## zincblende Ge0.5Si0.5, Re on the Ge site, ordered structure, -1 charge state, defect concentration 1×10²⁰ cm⁻³, electron-phonon scattering neglected
r2SCAN + T-matrix and Boltzmann transport results
remark: this method missed its lab check on dopants that give free carriers; the real, disordered material conducts heat much less well
phonon thermal conductivity at 300 K with the defect's mass mismatch but unchanged force constants: 48.3 W m-1 K-1
lattice thermal conductivity κL at 300 K including only the force-constant perturbation of the defect: 91.0 W m-1 K-1

## W(CO)6 adsorbed on the hydroxylated α-Al2O3 (0001) surface (15.3 bridging OH nm⁻²), molecular adsorption, coverage 0.73 nm⁻²
r2SCAN+rVV10 results
shortest hydrogen bond donated by surface O-H groups, H···O distance: 2.17 Å

## bare Cu(111) surface, reaction HfCl4 → HfCl3* + Cl* at a full inhibitor layer of 1,2,4-triazole (bound by triazole → C2H2N3* + ½ H2; 5.4 per nm²), less one molecule per cell,, slab cell with a surface area of 1.48 nm²
optB88-vdW//r2SCAN+rVV10 results
remark: not checked against measurements; the inhibitors move aside, over an unknown barrier
saddle-point energy relative to the isolated reactants: -1.52 eV
activation barrier relative to the adsorbed state: 0.17 eV
change in transition-state energy on inhibition, inhibited minus uninhibited, most favourable site on each surface: -0.82 eV
ΔE, separated reactants → adsorbed products: -1.60 eV

## CCC adsorbed on the Mo(110) surface
rev-vdW-DF2 results
net QTAIM charge on the adsorbate: -1.90 e
adsorption-induced work function change at a coverage of one adsorbate per 1.12 nm²: 0.16 eV
highest unscaled harmonic adsorbate frequency ω_max: 1299 1/cm

## gaseous Co(O2CH)2, name: bis(formato)cobalt
B2GP-PLYP-D3(BJ)//ωB97X-D3(BJ) results
doublet-state electronic energy with respect to the quartet state: 0.75 eV

## first intermediate in the aqueous cleavage of the Si-N bond of Si(OH)3-NH2 (a cluster model of silicon nitride) by F⁻, 4 further explicit waters, etchant at 1 mol/L, associative path; at this point: adduct
B3LYP-D4/C-PCM results
distance between the central Si and the leaving N: 1.752 Å
silicon–fluorine distance in the new bond: 1.802 Å
angle subtended at the central atom by the added group and the leaving group: 88 degrees

## amorphous InGaZnO4 (cooled at 3 K/ps), In atom (with a share of the trapped electrons; neighbours O at 2.11, 2.12, 2.22 and 2.41 Å; nearest metal In at 2.88 Å; 4.34 Å from the defect) at interstitial H (charge -1; as a hydroxyl; nearest metals Ga at 2.5 Å, Zn at 2.5 Å, In at 2.6 Å, In at 2.6 Å and Zn at 3.3 Å)
LAK ΔSCF on r2SCAN geometries results
remark: not checked against measurements; a learned potential made the glass; it may ionize in a larger cell; metals trap two of the electrons, and in HSE06 such forms are almost never as stable as charge +1; without the cell's charged background, about 0.2 eV higher per unit of positive charge
EB(In 3d) − ⟨EB(In 3d, defect-free film)⟩: -0.93 eV

## isolated neutral Mg–Os atom pair, pair energy minus the sum of the isolated-atom energies, lowest state found
scalar-relativistic r2SCAN results
remark: not checked against measurements
pair interaction energy at an interatomic distance of 0.6 Å: 727.7 eV
pair interaction energy at an interatomic distance of 0.7 Å: 427.1 eV
pair interaction energy at an interatomic distance of 0.8 Å: 264.4 eV

## the gas-phase dissociative ionization e⁻ + LaCl3(PH3) → LaCl2(PH3) + Cl⁺ + 2 e⁻
r2SCAN-D4//ωB97X-D3(BJ) results
remark: not checked against measurements
0 K thermochemical threshold energy: 18.37 eV

## R-type WSe2 homobilayer switching from AbA BcB to AbA CaC stacking by interlayer sliding, under -2% biaxial strain, stacking listed bottom to top, anions in uppercase
optB86b-vdW results
remark: the same calculation in r2SCAN+rVV10 missed its lab check; sensitive to the choice of valence shells
shear domain wall width (Frenkel-Kontorova model): 4.55 nm

## a free-standing (110) film of 5 cation layers cut from cubic (Fm-3m) ZrO2, bare, held to its symmetry
r2SCAN+rVV10 results
remark: not checked against measurements; keeps its phase only while its symmetry is held
mean cation–O bond length for 3-coordinate O at the surface: 2.17 Å
mean Bader charge qB of μ_3-O at the surface: -1.33 e

## C-type yttrium sesquioxide, P on the O site
G₀W₀@r2SCAN + r2SCAN relaxation energies results
remark: an unsure finite-size correction; the host's gap may be too narrow; not converged with the cell's size; not checked against measurements
(5+/+) charge transition level above the VBM: 2.61 eV

## cubic RuAl (ruthenium monoaluminide) (Pm-3m), randomly distributed O interstitials, defect-to-lattice-site ratio 2.8:100
r2SCAN on PBEsol geometries results
N(EF): 0.72 states/(eV atom)

## clean C54-TiSi2(001), C atom (in C4F5; bonded to 2 F and 2 C; one of 2 alike) of reacted octafluorocyclobutane (split into F (on Ti), C4F5 (on Ti) and 2 × F (on Si and Ti)), at a coverage of 0.64/nm²
r2SCAN+rVV10 results
remark: the thin slab distorts; the surface is metastable, as it has a lower form; other products may be lower
shortest C-F bond distance: 1.35 Å
maximum bond distance r_max(C–F): 1.36 Å
lower end of the C–C bond-length range: 1.53 Å
longest C–C bond: 1.56 Å
height z (z = 0 at the top heavy atom of the adsorbate-free surface): 3.3 Å

## CH3Br_ad → CH3_ad + Br_ad on Al-terminated γ-TiAl (110)
harmonic transition-state theory on RPBE//rev-vdW-DF2 results
log10 of the rate constant of the forward reaction in s⁻¹ at 200 °C: 4.2
log10 of the rate constant of the forward reaction in s⁻¹ at 300 °C: 5.7
log10 of the rate constant of the forward reaction in s⁻¹ at 400 °C: 6.7
log10 of the backward rate constant in site⁻¹ s⁻¹ at 300 °C and unit coverages: -5.1
reactive sticking coefficient at 300 °C (log10): -9.4

## ScNi2Si2 (I4/mmm)
PBEsol + Boltzmann transport results
remark: the same calculation in r2SCAN missed its lab check
a-axis phonon-limited resistivity at 295 K: 19.7 μΩ·cm
electron-phonon resistivity at 295 K along [001]: 10.5 μΩ·cm
directionally averaged electron-phonon resistivity at 295 K: 15.3 μΩ·cm

## P21/c monoclinic phase of HfO2 with Al dopants at 12.5% of cation sites and charge-neutralizing O vacancies at 3.12% of sites, on a (111) polar-phase template at 0% epitaxial strain, in its own energetically favored orientation, one Hf28Al4O62 quasirandom configuration
r2SCAN+rVV10 results
average QTAIM atomic charge of Al: 2.59 e
average QTAIM atomic charge of Hf: 2.72 e
average QTAIM atomic charge of O: -1.40 e

## H-passivated Si(001)-2×1, except at the reaction site, with a single subsurface Sb atom just below that site, reaction Si2H6(g) → SiH3* + SiH3* (dissociative adsorption) at the two atoms of one dimer (bare Si and bare Si), lateral cell area of 2.36 nm²
r2SCAN+rVV10 results
ZPE correction to the activation barrier, relative to the adsorbed state: -0.05 eV
zero-point energy correction to the transition-state energy relative to the separated reactants: -0.02 eV
zero-point vibrational energy (ZPVE) correction to the adsorption energy of the reactant before it reacts: 0.03 eV
zero-point energy correction to the reaction energy from the separated reactants to the product: 0.04 eV

## PF3 on the Ru/Si-terminated CsCl-type RuSi(110) surface
detailed balance with unit sticking on RPBE//rev-vdW-DF2 results
remark: the same calculation in rev-vdW-DF2 missed its lab check on binding energies
log10 k_des(200 °C) in s⁻¹: 7.2
log10 k_des(300 °C) in s⁻¹: 8.8
log10 k_des(400 °C) in s⁻¹: 9.9

## germanium-I, interstitial Si atom, neutral charge state
HSE06 (partly with r2SCAN force constants) + T-matrix and Boltzmann transport results
remark: the same calculation in r2SCAN missed its lab check; from a small supercell, whose images affect the defect strongly
κ_lat(300 K) at a defect concentration of 1×10¹⁷ cm⁻³: 66.4 W m-1 K-1
lattice thermal conductivity (LTC) with 1 × 10^18 defects/cm^3 at T = 300 K: 65.5 W m-1 K-1
phonon contribution to the thermal conductivity at 300 K with 1 × 10¹⁹ defects per cm³: 58.7 W m-1 K-1
κL at 300 K with 1 × 10²⁰ defects/cm³: 37.4 W m-1 K-1
lattice part of the thermal conductivity at 300 K with 1 × 10²¹ defects per cm³: 15.3 W m-1 K-1

## reaction Ti(N(CH3)2)(Cp)* → Ti(N(CH3)2)* + (Cp)* on Si-terminated TiSi(210) (axes b < c < a)
harmonic transition-state theory on rev-vdW-DF2 results
remark: this method missed its lab check on barriers
log10 of the rate constant of the forward reaction in s⁻¹ at 200 °C: -9.1
log10 of the rate constant of the forward reaction in s⁻¹ at 300 °C: -5.1
log10 of the rate constant of the forward reaction in s⁻¹ at 400 °C: -2.4
log10 of the backward rate constant in site⁻¹ s⁻¹ at 300 °C and unit coverages: 6.2

## gaseous Fe(dmbd)(CO)2, name: dicarbonyl(2,3-dimethylbutadiene)iron
ωB97M-V//ωB97X-D3(BJ) results
remark: a ground state's spin is unsure
Fe 3d component of the MO emptied upon vertical ionization: 84 %
C 2p component of the MO emptied upon vertical ionization: 9 %
O 2p component of the MO emptied upon vertical ionization: 5 %
RMS radius of the vertically ionized orbital: 1.2 Å

## clean InN(10-10) surface, reaction Ga (adatom) + In (top layer) → Ga (top layer) + In (adatom) (an adatom's exchange into the top layer), lateral cell area of 1.61 nm²
rev-vdW-DF2//r2SCAN+rVV10 results
remark: not checked against measurements
activation barrier: 1.19 eV
activation energy of the reverse reaction: 2.10 eV

## a-SiO2 (4.1 OH/nm²), reaction MeSH → SMe* + H* (by S-H scission, opening one of the surface's Si-O bonds; MeSH = methanethiol), slab cell with a surface area of 1.45 nm²
optB88-vdW//r2SCAN+rVV10 results
remark: not checked against measurements; one patch of a glass that a learned potential made; the slab has a lower form
ΔE, separated reactants → adsorbed products: 0.08 eV

## brookite TiO2 with 1 Al for Ti and 1 P for Ti in 8 formula units, most stable arrangement identified, cell fully relaxed at 0 GPa
r2SCAN+rVV10 results
remark: this method missed its lab check; the brookite cell is partly reconstructed; these methods wrongly put other TiO2 phases below rutile; the brookite cell's phonons weren't tested
energy relative to rutile: -51.0 meV per formula unit

## tetragonal Ir5Mg2GeB2 (P4/mbm), r²SCAN geometry
r²SCAN results
ρλ along the a axis at constant λ: 37.3 ×10⁻¹⁶ Ω m²
resistivity–mean free path product for transport along c, constant-λ approximation: 17.1 ×10⁻¹⁶ Ω m²
ρλ product (constant mean free path, from the direction-averaged conductivity): 26.8 ×10⁻¹⁶ Ω m²

## monoclinic Al4Mo (Cm), r2SCAN-relaxed structure, c < a < b
HSE06 + Boltzmann transport with a constant mean free path results
remark: the same calculation in r2SCAN missed its lab check; the mean Hall coefficient's sign depends on the scattering that is assumed; so anisotropic that a polycrystal's value can lie far from the mean
orientationally averaged weak-field ordinary Hall coefficient at 295 K: 5.50 ×10⁻¹⁰ m³/C

## bare Ru(0001), N atom (in C2H6N; bonded to 2 C, and to 2 Ru of the surface; one of 2 alike) of the adsorbed product of the step Ti(NMe2)3* → Ti(NMe2)2* + NMe2* (earlier: Ti(NMe2)4 dissociates at its bond to NMe2), coverage 0.99 per nm²
r2SCAN ΔSCF on r2SCAN+rVV10 geometries results
remark: not checked against measurements; the product may have lower forms
N 1s core-electron binding energy shift (ΔCEBE) referenced to N attached to 2 C and one Ti in gaseous Ti(N(CH3)2)4 after addition of the work function of the surface without adsorbates: 0.71 eV
initial-state part of the N 1s shift (relative to N bonded to 2 C and Ti in gaseous Ti(NMe2)4, after adding the adsorbate-free surface's work function): 3.20 eV
final-state (screening) part of the N 1s shift (relative to N bonded to 2 C and Ti in gaseous Ti(NMe2)4, after adding the adsorbate-free surface's work function): -2.49 eV

## N-doped Pca2₁ HfO2 with N substituting on 3.12% of the anion sublattice and compensating O vacancies on 1.56% of O sites, unstrained Hf32O61N2 supercell
LDA results
remark: not checked against measurements
⟨ε∞⟩: 5.24

## amorphous In-Ga-Zn-O (In:Ga:Zn = 3:1:2), In atom (bonded to 6 O; 3.38 Å from the defect) at interstitial H (charge -1; as a hydroxyl; nearest metals Zn at 2.3 Å, Zn at 2.5 Å, In at 2.8 Å, In at 2.8 Å and Zn at 2.9 Å)
LAK on r2SCAN geometries results
remark: such values missed their lab check, which had only other elements; a learned potential made the glass; it may ionize in a larger cell; metals trap two of the electrons, and in HSE06 such forms are almost never as stable as charge +1
quadrupole coupling constant C_Q of ¹¹⁵In: 231 MHz

## ZrO2:Ti (Pca2₁, Ti on 6.25% of cation sites), (001) film, equibiaxial strain -3%, one SQS realization, cell contents Zr30Ti2O64
r²SCAN results
remark: not checked against measurements
calculated energy band gap (counting any defect levels): 3.5 eV

## bcc Mo(110) / L12 Zr3Al(111) junction, bottom-up, matched 18:4 in-plane cells, ≤ 2.3% lattice strain, aligned close-packed directions
LAK + Landauer transport results
remark: the same calculation in r2SCAN missed its lab check on sharp joins of pure metals; an idealized interface
RA product: 1.84 fΩ m²
average reflection probability R for electrons incident from the lower Mo side: 71.8 %
average reflection probability of electrons arriving from the overlying Zr3Al: 41.4 %
Landauer G/A: 0.3075 ×10¹⁵ S/m²